orthorhombic Zn2Ir (space group Cmcm, No. 63); DFT (r2SCAN); mean interband ε2 from 800 to 2500 nm: 21
monoclinic ZrCe2Cs2Se6 (space group C2/m, No. 12); r²SCAN+rVV10 shifted to the HSE06 gap; refractive index at 589 nm (perpendicular to the ab plane): 2.10; refractive index at 589 nm (along a): 2.26; refractive index at 589 nm (along b): 2.27
La3AuZn (space group Cmcm); DFT (r2SCAN); formation energy: -0.5 eV per atom
hexagonal InCuTb (space group P-62m, No. 189); DFT (r2SCAN); field gradient Vzz (In): -6.54 ×10²¹ V/m²; field gradient's asymmetry (In): 0.01; quadrupole coupling size (In): 122 MHz; highest NQR line (In): 20.3 MHz
triclinic LiBr7 (space group P-1, No. 2); r²SCAN+SOC; valence spin splitting: 0.00 meV; valence spin splitting coefficient α: 0.00 eV Å; conduction spin splitting: 0.00 meV; conduction spin splitting coefficient α: 0.00 eV Å
orthorhombic SnAu3Ba2 (space group Imm2, No. 44); DFT (r2SCAN); resistivity times mean free path along worst axis: 42.7 ×10⁻¹⁶ Ω m²
monoclinic Ce2LaCs3Te6 (space group C2/m, No. 12); r²SCAN+rVV10; electron effective mass: 24.00 electron masses
triclinic Ag5Tl2F12 (space group P-1, No. 2); DFT (r2SCAN); hole mass (at 15° from [11−1]): 17 m_e; hole mass (at 26° from [1−1−1]): 38 m_e